Simulation summary

Crystal & Space group & Theory & Remark & net magnetic moment μ [μ_B/atom] \\
\hline
Ca$_2$ReAgH$_6$ & #225 & r2SCAN & - & 0.0 \\
Nd$_6$YGa & #123 & r2SCAN & 4f moments left out & 0.0 \\
NH$_4$In$_4$IBr$_4$ & #8 & r2SCAN+rVV10 & - & 0.0 \\
FeTiO$_3$ & #33 & r2SCAN+U & - & 0.0 \\
Na2S7 & Pbcn & HSE06 & - & 0.0 \\
vacancy-ordered double perovskite Cs$_2$TeI$_6$ & - & r2SCAN+rVV10 & - & 0.0 \\
Y$_2$O$_2$Se & #194 & r2SCAN+rVV10 & - & 0.0 \\
ZnAlGeN3 & C2221 & r2SCAN & - & 0.0 \\